Q: What does r2SCAN meta-GGA give for intermetallic CaCuAl (space group P4/nmm)?
A: The density of states within about 0.2 eV of the Fermi level is 0.476 states/eV per atom, the Drude plasma energy (mean over directions) is 5.429 eV, the Drude plasma energy (in the basal plane) is 6.324 eV, the Drude plasma energy (along c) is 2.906 eV, the resistivity times mean free path, ρλ (mean over directions) is 12.20 10⁻¹⁶ Ω m² and the resistivity times mean free path, ρλ (in the basal plane) is 9.163 10⁻¹⁶ Ω m².

Task: estimate the DFT (PBEsol) result for ordered In₀.₇₅Al₀.₂₅P (space group I4̄2m) ((100) in-plane biaxial strain of -1.6%).
Answer: lowest optical phonon at the zone centre (negative if imaginary) 69.77 cm⁻¹

Q: What does vdW-DF-C09 give for NaAlPo2 (space group I4/mcm)?
A: The formation energy is -0.5 eV per atom.

Task: estimate the DFT-LDA result for Pb5SSe3Te (space group R3m).
Answer: volume 27 Å³ per atom

Task: estimate the DFT (PBEsol) result for Ca₂SnGeS₄ (space group P2/m) (lattice fixed to that of Ca₂SnGeSe₄).
Answer: lowest optical phonon at the zone centre (negative if imaginary) -91.73 cm⁻¹

Q: What does r²SCAN+rVV10 give for CsNaLi4AsP (space group Pmm2)?
A: The mean electron effective mass is 0.30 electron masses.

Task: estimate the OFR2 result for InGaS2 (space group Ima2).
Answer: computed band gap 0.8 eV

Task: estimate the HSE06 hybrid DFT result for barium zinc nitride (BaZn₂N₂) (space group P3̄m1) (remark: without LO-TO splitting).
Answer: highest zone-center phonon frequency 486 cm⁻¹

Task: estimate the DFT (PBEsol) result for manganese tin fluoride (MnSnF₆) (space group R3̄) (remark: not the ground state).
Answer: net magnetic moment 0.6 μB per atom

Q: What does DFT (PBEsol) give for intermetallic Au₃In (space group Pm3̄m)?
A: The formation energy is -0.1 eV per atom.

Q: What does DFT (PBEsol) give for cobalt zinc silicide (Co₂Zn₂Si) (space group P3̄m1) (remark: without LO-TO splitting)?
A: The highest zone-center phonon frequency is 404 cm⁻¹.

Q: What does r2SCAN meta-GGA give for intermetallic NiAuIn₂ (space group P3̄m1)?
A: The lowest optical phonon at the zone centre (negative if imaginary) is 102.2 cm⁻¹.

Task: estimate the DFT (PBEsol) result for MgBeSn₂P₂As₂ (space group P1) ((001) in-plane biaxial strain of +3%).
Answer: computed band gap 0.6 eV

Task: estimate the WC result for Au₂ZnSiS₄ (space group I4̄2m) (remark: doubtful: the gap is so narrow that the bands may be inverted).
Answer: mean electron effective mass 0.07 electron masses

Q: What does AM05 give for Ba2SrZn2 (space group P-3m1)?
A: The computed band gap is 0.0 eV.

Q: What does CAM-B3LYP give for SrYAgS₂Se (space group Cmcm)?
A: The computed band gap is 5.2 eV.

Task: estimate the r²SCAN+D3(BJ)-ATM result for cesium rubidium tin bromide (CsRbSn₂Br₆) (space group R32) (remark: doubtful: the cell and its end members may not have kept one structure).
Answer: energy of mixing from CsSnBr3 and RbSnBr3 in the R-3c structure 1.681 meV/atom

Task: estimate the Stillinger-Weber (force field) result for zinc-blende ZnS (-3% [001] uniaxial strain, lateral dimensions fixed).
Answer: energy relative to the unstrained cell 6.892 meV/atom and uniaxial stress, positive in tension -4.130 GPa

Q: What does PBEsol+SOC give for intermetallic ZrTiFeAl₃ (space group R3m)?
A: The density of states within about 0.2 eV of the Fermi level is 1.071 states/eV per atom, the largest spin moment on one atom is 1.705 μB and the largest orbital moment on one atom, in size is 0.061 μB.

Q: What does r2SCAN meta-GGA give for MgInAlO4 (space group Imma)?
A: The lattice constant a is 5.918 Å, the lattice constant b is 6.128 Å, the lattice constant c is 8.591 Å, the density is 4.905 g/cm³ and the mean distance to the nearest neighbour is 1.973 Å.

Q: What does DD-RSH-CAM give for bromellite (beryllium oxide) ((101̄0) in-plane biaxial strain of +2%)?
A: The computed smallest direct gap is 11.48 eV.
Experimentally, unstrained BeO (P63mc) has a band gap of 10.5 eV (300 K, average over anisotropy).

Q: What does optB86b-vdW give for intermetallic Ta₂NbWRu₂ (space group Cmmm) (20 GPa)?
A: The volume is 15 Å³ per atom.

Task: estimate the DFT (PBEsol) result for Mg3Ge2CN6 (space group C2/m) (remark: doubtful: it relaxed to a cell whose proportions differ from the given one's by over 8%).
Answer: mean electron effective mass 0.49 electron masses

Task: estimate the SCAN+rVV10 result for AlGaSnI6 (space group R3).
Answer: hole mass (harmonic mean over directions) 1.038 m_e

Q: What does DFT (PBEsol) give for Hf2N2S (space group Immm) (-2.4% uniaxial strain along [010])?
A: The longest distance from Hf to its first shell of neighbours is 2.122 Å and the mean transverse strain is 0.750 %.

Task: estimate the PET-MAD-S 1.6 (machine-learned potential) result for intermetallic CdLaY (space group Cmcm).
Answer: shear modulus (Hill average) 19.86 GPa, Young's modulus (Hill average) 50.56 GPa, Poisson's ratio (Hill average) 0.273, longitudinal speed of sound in a polycrystal 3.194 km/s, transverse speed of sound in a polycrystal 1.785 km/s and elastic Debye temperature 189.9 K

Task: estimate the HSE06 hybrid DFT result for ZrNb2Si6 (space group C222).
Answer: computed band gap 0.0 eV

Task: estimate the DFT (PBEsol) result for GaBiTeSe (space group Cm).
Answer: bulk modulus 37 GPa

Task: estimate the HISS result for CdHgSTe (space group R3m) ((101̄0) in-plane biaxial strain of -3.6%).
Answer: computed band gap 0.2 eV

Task: estimate the DFT (PBEsol) result for InPbI₂Br (space group Cm) (lattice fixed to that of InSnI₂Br).
Answer: computed smallest direct gap 1.373 eV

Q: What does DFT-LDA give for Ti3Mo (space group Immm) (remark: without LO-TO splitting)?
A: The highest zone-center phonon frequency is 250 cm⁻¹.

Task: estimate the HSE06 hybrid DFT result for intermetallic Sr₂MgIn₃ (space group Cm).
Answer: volume 30 Å³ per atom